revPBE+D3 gives La3S4 (space group I-43d) an a-axis length of 8.602 Å. As measured, it has a = 8.73 Å.